We ran PBEsol on AlInSb2 (P-4m2) and found that its AlSb–InSb mixing energy (F-43m endmembers as reference) is 7.219 meV per atom.